Calculated properties

r2SCAN+rVV10 with HSE06 band edges run on 2H-MoTe2, Ba-for-Mo substitution (remark: not converged with the cell's size; a charge may not be stable) finished: trap level E_t − E_v (-/0) = 0.34 eV, trap depth E_c − E_t (-/0) = 0.85 eV
r2SCAN ΔSCF on r2SCAN+rVV10 geometries run on hydroxylated β-Ga2O3(010) at a terminal OH coverage of 5.8 nm⁻² and a bridging OH coverage of 5.8 nm⁻², surface O atom (bonded to 2 Ga, and to Al of the adsorbate; 1.8 Å below the adsorbate-free surface's top heavy atom) beside the adsorbed product of the step O-H* + AlMe3 → O-AlMe2* + CH4, coverage 0.73 per nm² (remark: its lab check passed, but had no case like this; the product may have lower forms) finished: E_B(O 1s) (adsorbate-free surface E_vac = 0, calibrated to one experimental line) = 535.38 eV, oxygen 1s core-electron binding energy shift (ΔCEBE) from the same level in the substrate = -0.36 eV, ΔBE_initial(O 1s) vs. substrate peak = -0.64 eV, final-state relaxation term in BE(O 1s) − BE(substrate O 1s) = 0.28 eV
DD-PBE0 on r2SCAN geometries run on one excess W atom in hydrogenated a-SiCN at 39 at.% H, mean over cells' lowest sites (remark: not checked against measurements; the glass is a bond-switching model) finished: trap level E_t − E_v (+/2+) = 1.69 eV, trap level E_t − E_v (0/+) = 2.18 eV
optB88-vdW//rev-vdW-DF2 run on reaction Ru(Me-amd)2(CO)2* + H* → Ru(Me-amd)(CO)2* + HMe-amd* on Al/Ru-terminated RuAl(110), HMe-amd: N,N'-dimethylacetamidine, Me-amd: N,N'-dimethylacetamidinate (remark: this method puts whole depositions too far uphill) finished: surface reaction energy ΔE, each adsorbate in its own cell = -0.33 eV
r2SCAN run on InGaZnO4 (P2/m), Al on Ga's site next to a vacancy of Zn, with its cations ordered, net spin 0 μB at charge 0 and 1 μB at charge -1, in a metastable form at charge 0 (remark: one charge is never the lowest (negative U); may be a broken-symmetry spin state) finished: configuration coordinate displacement ΔQ for the 0/-1 transition = 0.86 amu^½ Å, maximum atomic displacement between charge states 0 and -1 = 0.05 Å
r2SCAN run on Cu at the Si site of the Σ3 (112) symmetric tilt grain boundary about [1-10] in fluorite CoSi2, 2.89 solute atoms per nm² finished: shortest Cu–Si interatomic distance = 2.40 Å, shortest Cu–Co interatomic distance = 2.43 Å, q_Bader(Cu solute) = -0.03 e, change in grain boundary normal expansion with respect to the clean boundary = -0.06 Å
r2SCAN run on added V atom in a-Si3N4, charge 0, mean over cells (remark: a learned potential made the glass; the guest binds to a flaw of the glass in some cells) finished: Bader charge of V in the initial state of the migration = 1.36 e, N↑ − N↓ in the initial state of migration = 2.5 Bohr magnetons, first-neighbor distance of V at the starting point of the migration path = 2.06 Å, strain energy of the amorphous host at the initial state of the hop = 4.19 eV
r2SCAN on HSE06 geometries run on wurtzite AlN (P6_3mc), Ca–vacancy complex (Ca_Al–v_N), charge +1, spin 1/2, about Cs symmetry, nucleus: Ca with 4 N at 2.19 to 2.87 Å, part of the defect, 3.11 Å from the atom with the most spin (remark: the isotropic part lacks core polarization) finished: ⁴³Ca Fermi contact coupling = -52.9 MHz, anisotropic ⁴³Ca hyperfine constant b (A∥ = a + 2b) = -7.02 MHz
r2SCAN run on amorphous In-Ga-Zn oxide (In:Ga:Zn = 2:1:3), O atom (bonded to 2 In, 1 Ga and 1 Zn; 2.53 Å from the defect) at interstitial H (charge -1; as a hydroxyl; nearest metals Ga at 2.3 Å, In at 2.7 Å, Zn at 2.7 Å, In at 2.9 Å and In at 3.0 Å) (remark: not checked against measurements; a learned potential made the glass; the structure isn't a minimum in HSE06; it may ionize in a larger cell; metals trap two of the electrons, and in HSE06 such forms are almost never as stable as charge +1; without the cell's charged background, about 0.2 eV higher per unit of positive charge; with the core hole its sign may differ) finished: initial-state contribution to the O 1s binding energy shift from the average over O atoms in the defect-free film = 0.40 eV, defect-induced initial-state shift in the O 1s binding energy of the same atom = -0.04 eV
r2SCAN run on cubic In2O3, Hf–N complex (Hf_In–N_O), in its lowest form at each charge (remark: the pair may not be bound; the supercell may bias an open shell's anisotropy; not checked against measurements) finished: minimum dE_f/dε over defect orientations for biaxial tensile strain in the (001) plane, q = +1, E_F at the VBM = -39 meV/%, max. slope of formation energy vs. (001) biaxial tensile strain across orientational variants of the defect, q = +1, E_F = VBM = -1 meV/%, lowest slope of formation energy vs. tensile strain among defect orientations, uniaxial stress along [110], charge +1, Fermi level at the valence band maximum = -23 meV/%, maximum strain derivative of the defect formation energy over orientations, uniaxial tension along [110], charge state +1, Fermi level at the VBM = 2 meV/%
PBEsol on rescaled r2SCAN geometries run on Ge (Fd-3m), cleavage on the (100) plane, cut between atomic planes 1.42 Å apart (remark: not checked against measurements; may be of another magnetic state) finished: relaxed W_sep (1×1 cell, total for the two surfaces) = 3.01 J/m², rigid W_sep (both faces together, unrelaxed) = 3.25 J/m², ideal cleavage strength (rigid separation, estimated at the opening where the r2SCAN stress peaks) = 21.2 GPa
transition-state theory on PBEsol run on single nickel adatom at an A-type step, with its square microfacet, on Hf(0001) (remark: the same calculation in r2SCAN+rVV10 missed its lab check on barriers) finished: step-edge diffusion hop rate per path along the lower side of the step at 25 °C = 44 s⁻¹, step-edge diffusion hop rate per path along the lower side of the step at 100 °C = 6900 s⁻¹, step-edge diffusion hop rate per path along the lower side of the step at 250 °C = 2.2e+06 s⁻¹, step-edge diffusion hop rate per path along the lower side of the step at 400 °C = 5.5e+07 s⁻¹
r2SCAN+rVV10 run on shorted metal-insulator-metal capacitor with WSi2(110) electrodes and a wurtzite ZnO(0001) dielectric, 8 cation planes thick, tetragonal WSi2 strained to fit the film, abrupt single-domain model (remark: not checked against measurements; the electrode is strained by up to 5.8%) finished: mid-film strain along the film normal, referenced to bulk with identical in-plane lattice constants = 0.3 %
r2SCAN (VASP) run on InP (F-43m), interstitial lithium at an intrinsic stacking fault on the (111) plane, charge +1 finished: net atomic charge of Li from Bader analysis, lowest-energy site in the fault = 0.9 e, d_min(Li–P) at the minimum-energy site in the fault = 2.558 Å, Bader charge of Li far from the fault = 0.9 e, d_min(Li–P) far from the fault = 2.543 Å
RPBE//r2SCAN+rVV10 run on GaSb(110) clean surface, reaction In(CH3)3(g) → In(CH3)2* + CH3* (dissociative adsorption; In(CH3)2 goes to the Sb atom and CH3 to the Ga atom) at two bonded surface atoms (bare Ga and bare Sb), 1.58 nm² cell (remark: not checked against measurements) finished: adsorption energy before reaction (negative if bound) = 0.30 eV, overall reaction energy, from the separated reactants to the product = -0.36 eV
r2SCAN+rVV10 run on unsupported 6-cation-layer (001) slab cleaved from ferroelectric o-ZrO2 (Pca21), polar axis c, 1×2 cell, with 2 × (OH⁻ added on the positive face and H⁺ added on the negative face), doped with 1 Be for Zr and 1 O vacancy per 53 Å² cell, dopants in the middle layers (remark: not checked against measurements; includes a rearrangement of a face; sensitive to the arrangement of H; its sign can depend on which middle layer the dopants took) finished: change in vacuum-level discontinuity on dopant incorporation (surface with positive polarization charge minus surface with negative polarization charge) = -1.55 eV
PBEsol on HSE06 geometries run on alpha-Al2O3 (R-3c), Ca on Al's site next to interstitial Cu, charge +2, spin 1, about C1 symmetry, nucleus: O with 1 Cu at 1.92 Å and 4 Al at 1.93 to 2.13 Å, 1.92 Å from the atom with the most spin finished: a_iso(¹⁷O) = -15.0 MHz, uniaxial hyperfine constant b of the oxygen-17 nucleus (A∥ = a + 2b) = -14.2 MHz, ¹⁷O C_Q = -3.28 MHz, integrated spin magnetization in the atom's Voronoi volume = 0.161 electrons
HSE06 ΔSCF on r2SCAN geometries run on rutile TiO2 (P4_2/mnm), vanadium-for-Ti substitution, charge +1, atom: O with 1 V at 1.76 Å and 2 Ti at 2.08 to 2.13 Å, 1.8 Å from the defect (remark: such values missed their lab check) finished: O 1s core-electron binding energy shift (ΔCEBE) relative to the pristine lattice = 0.41 eV
r2SCAN run on MgO (Fm-3m), Al on Mg's site next to interstitial H, charge 0, Cs symmetry, local vibrational mode: the 3rd highest of 4 finished: vibrational frequency in the harmonic approximation = 1499 1/cm, harmonic wavenumber for a supercell of 78 lattice sites with single-k-point sampling = 1523 1/cm, harmonic vibrational frequency of the deuterated defect (H → D) = 1089 1/cm, harmonic frequency ω with an O atom 1.79 Å away from the defect's Al labeled as ¹⁸O instead of ¹⁶O = 1497 1/cm
HSE06 run on InAlP2 (P-4m2), Ca-for-Al substitution (remark: this charge state isn't settled) finished: nearest-neighbour Ca–P distance, charge state -1 = 2.70 Å, calcium displacement from the lattice site in the -1 charge state = 0.02 Å
r2SCAN run on NbAs (I41md), free-standing 1.81 nm thick (112) film, 16 atomic layers, unlike faces with the top one Nb-terminated, 300 K, current along [1-10], by projection on atomic spheres (remark: magnetic here, unlike the bulk, perhaps spuriously; functionals differ widely on its moments; another spin state competes; the density wasn't fully converged) finished: proportion of the total ballistic conductance G_bal in atomic plane 1 from the top (a plane of niobium) = 18.5 %, proportion of the total ballistic conductance G_bal in atomic plane 2 from the top (a plane of arsenic) = 1.3 %, proportion of the total ballistic conductance G_bal in atomic plane 3 from the top (a plane of niobium) = 9.8 %, proportion of the total ballistic conductance G_bal in atomic plane 4 from the top (a plane of arsenic) = 1.0 %, proportion of the total ballistic conductance G_bal in atomic plane 5 from the top (a plane of niobium) = 6.8 %, proportion of the total ballistic conductance G_bal in atomic plane 6 from the top (a plane of arsenic) = 0.7 %
HSE06 run on V_Ga-H complex near the interface of Al2O3 on GaN(0001), 3.4 Å into the GaN from interface 1, the Ga face, (0001), of GaN against Al2O3 (remark: one site in one model; this method missed its lab check) finished: 14N isotropic hyperfine interaction at the main spin-bearing atom, charge state -1 = 32.0 MHz
binary-encounter-Bethe (BEB) theory on G0W0 levels//ωB97X-D3(BJ) run on gaseous SnCl4(NH3), name: amminetetrachlorotin (remark: not checked against measurements) finished: total electron-impact ionization cross section at 12 eV = 0.196 Å², total electron-impact ionization cross section at 15 eV = 3.04 Å², total electron-impact ionization cross section at 20 eV = 8.00 Å², total electron-impact ionization cross section at 30 eV = 14.6 Å², total electron-impact ionization cross section at 50 eV = 19.7 Å², total electron-impact ionization cross section at 70 eV = 20.4 Å²
PBEsol run on pristine Ru(0001), band of the skeletal bend at W bonded to five F and three Ru (mixed with the Ru-F stretch of F bonded to Ru and W; the higher in wavenumber of 2 such; one mode per cell) at the reacting site before the step WF5* → WF4* + F* (earlier: WF6 dissociates at its bond to F), 1.0 nm² cell (remark: not checked against measurements) finished: IR intensity per cell from the dynamic dipole normal to the surface = 0.1 km/mol